Computed values

Calculations on Si2Te3 (P6122) (scheme: MBD, parts: chains) with HSE06+MBD yield a MBD-corrected HSE06 chain–chain binding energy E_bind of 127 meV/Å.